## BaPbNb₂O₆ (space group Fm3̄m), 7.5 GPa
DFT-HSE06 results
density of electronic states g(E) within roughly 0.2 eV on either side of the Fermi level: 0.261 states/eV per atom

## ordered Sn₀.₆Ge₀.₄S₂ (space group P3̄m1), (0001)-plane biaxial strain: -2.4%
rev-vdW-DF2 results
strain-induced change in total energy: 11.94 meV atom⁻¹
mean in-plane normal stress in the tension-positive convention: -3.817 GPa

## Pb₂SnNbO₆ (space group R3m)
SevenNet-l3i5 (machine-learned potential) results
remark: without LO-TO splitting
top zone-centre optical mode: 693 cm^-1

## Ba₂SrMg₂As₄ (space group C2/m)
DFT-HSE06 results
V/N: 28.4 A^3/atom

## ScZn₃ (space group Pm3̄m)
DFT-r2SCAN results
V/N: 16.4 A^3/atom

## CuCd₂AlS₄ (space group I4̄)
DFT-r2SCAN results
minimum optical phonon frequency ω_min at the Γ point (imaginary modes negative): 62.57 cm^-1

## r-BN (space group R3m), +2% biaxial (0001) strain at constant perpendicular cell length
DFT (LDA) results
minimum optical phonon frequency ω_min at the Γ point (imaginary modes negative): 734.3 cm^-1

## CsCuC₂ (space group P4/mmm)
DFT-PBEsol results
bulk modulus B: 30 GPa

## CsNaHgF₆ (space group P312)
SOGGA results
density of electronic states g(E) within roughly 0.2 eV on either side of the Fermi level: 1.198 states/eV per atom

## Ta₄Au (space group Fmmm), (010)-plane biaxial strain: -2%
v2-sregTM results
density of electronic states g(E) within roughly 0.2 eV on either side of the Fermi level: 0.882 states/eV per atom

## LaCuZnAl2 (space group I-4m2)
r2SCAN+D4 results
formation enthalpy: -0.40 eV per atom

## RhAu₂Zn₃ (space group P4/mmm), at the lattice parameters of RhNi₂Zn₃
DFT-HSE06 results
density of electronic states g(E) within roughly 0.2 eV on either side of the Fermi level: 0.220 states/eV per atom

## Pd8Te (space group I4/mmm), -1% uniaxial strain along [001]
DFT-r2SCAN results
density of electronic states g(E) within roughly 0.2 eV on either side of the Fermi level: 0.974 states/eV per atom
strain-induced change in total energy: 0.291 meV atom⁻¹
σ (uniaxial, tension positive): -0.587 GPa

## Sc₃NbO (space group Pm3̄m)
optB88-vdW results
density of electronic states g(E) within roughly 0.4 eV on either side of the Fermi level: 1.075 states/eV per atom

## CuHfSn (space group P6₃mc)
DFT-PBEsol results
V/N: 17.9 A^3/atom

## MgFeF₆ (space group R3̄), (0001)-plane biaxial strain: +2.4%
DFT-HSE06 results
magnetic moment: 0.50 μ_B/atom

## Sc2MnIr2Sn (space group P-3m1)
PBEsol+SOC results
magnetic moment: 0.65 μ_B/atom

## Rh₇Ga (space group Fm3̄m), uniaxially strained by +2.4% along [001]
DFT-PBEsol results
V/N: 13.6 A^3/atom

## MnPd₅ (space group Cmmm)
DFT-PBEsol results
density of electronic states g(E) within roughly 0.2 eV on either side of the Fermi level: 1.157 states/eV per atom
spin polarization ratio near the Fermi energy: 13.07 %
isotropic shear modulus μ (Hill approximation): 66.56 GPa
E_VRH: 178.6 GPa
maximum spin magnetic moment on a single atom: 3.906 μ_B
Poisson's ratio (Hill): 0.341

## In₅AlP₄As₂ (space group P3m1)
DFT-PBEsol results
polycrystalline transverse sound velocity: 2.571 km/s
Debye temperature from elastic constants: 290.6 K

## Ni₅Ag (space group P4/mmm)
PET-OMat-S (machine-learned potential) results
remark: without LO-TO splitting
top zone-centre optical mode: 275 cm^-1

## CCl₂F₂ (space group Fdd2), 6 GPa
DFT (LDA) results
remark: doubtful: it relaxed to a cell whose proportions differ from the given one's by over 8%
V/N: 13.5 A^3/atom

## ordered Cd₀.₈Hg₀.₂Se₀.₂Te₀.₈ (space group I4̄)
r2SCAN0+SOC results
theoretical energy band gap: 1.78 eV

## tetragonal LaSeF
r2SCAN+D3(BJ) results
remark: without LO-TO splitting
top zone-centre optical mode: 301 cm^-1